Simulation summary

In4GeP2Te (#121) was studied in HSE, where its E_f equals -0.24 eV atom⁻¹.